Calculated properties

## orthorhombic zinc silicon nitride (space group Pna2₁)
PET-OMat-S (machine-learned potential) results
volume: 10.6 Å³ per atom

## BaPd₂As₂ (space group C2/m)
PET-OMat-S (machine-learned potential) results
volume: 21.8 Å³ per atom

## GeSi₃C (space group R3m), (0001) biaxial strain, ε = +2.4%
GFN1-xTB (tight binding) results
volume: 18.9 Å³ per atom

## NaNbS3 (space group R3c)
MACE-MPA-0+D3(BJ) (machine-learned potential) results
volume: 21.3 Å³ per atom